DFT results

Cs2LiMnH6 (space group P-3m1) was studied in r2SCAN+rVV10, where its largest single-site spin moment (m_max) equals 1.712 μB and its mL (most magnetic element) equals -0.013 μB.
the strontium vanadium molybdenum oxide SrV2MoO8 (space group C2/m, No. 12) ((010) in-plane biaxial strain of -2.25%) was studied in PBEsol+U, where its largest single-site spin moment (m_max) equals 1.176 μB.
VCdBr4 (space group C2/m) (spins up-up-down) was studied in LDA, where its largest single-site spin moment (m_max) equals 2.526 μB and its energy relative to the ferromagnetically initialized solution equals -4.643 meV per V atom.
Within HSE06, PuF3 (space group P63/mmc) (+0.8% uniaxial strain along [11-20]) is found to have a largest single-site spin moment (m_max) of 4.454 μB.
Cu2MnSiSSe3 (space group Cm, No. 8) was studied in LC-ωPBE, where its largest single-site spin moment (m_max) equals 4.482 μB and its median of the energy distribution of optical transitions equals 11.57 eV.
CaCoS2O8 (space group C2/m, No. 12) was studied in PBEsol+U, where its largest single-site spin moment (m_max) equals 2.726 μB.
Within r2SCAN, CsRbCdNiF6 (space group F-43m, No. 216) (antiferromagnetic order between adjacent (111) planes) is found to have a largest single-site spin moment (m_max) of 1.757 μB and a total energy relative to the FM-initialised calculation of -3.75 meV per Ni atom.
Within HSE06, AgNi2IO6 (space group R3, No. 146) ((0001) in-plane biaxial strain of -2%) (remark: not the ground state) is found to have a largest single-site spin moment (m_max) of 1.774 μB, a ΔE vs. the undeformed cell of 8.040 meV/atom and a mean in-plane stress σ∥ (positive = tensile) of -5.633 GPa.
the barium ruthenium iron oxide Ba2RuFeO6 (space group Fm-3m, No. 225) (+1.5% strain applied along the [111] axis) was studied in r2SCAN+rVV10, where its largest single-site spin moment (m_max) equals 4.042 μB.
Experimentally, MnBr2 (trigonal, P-3m1) has an ordered moment of 5 μB (for Mn, 1.35 K). the manganese bromide MnBr2 (space group C2/m, No. 12) was studied in PBEsol+SOC, where its largest single-site spin moment (m_max) equals 4.382 μB and its largest orbital moment magnitude on any atom equals 0.012 μB.
intermetallic ScMn2 (space group Fd-3m, No. 227) was studied in LDA (VWN) (remark: doubtful), where its largest single-site spin moment (m_max) equals 0.000 μB.
Within PBEsol, intermetallic Co2PtPd (space group P4/mmm, No. 123) (antiferromagnetic order between adjacent (100) planes) is found to have a largest single-site spin moment (m_max) of 1.763 μB and a D(E) averaged from about 0.4 eV below to about 0.4 eV above EF of 1.633 states/eV per atom.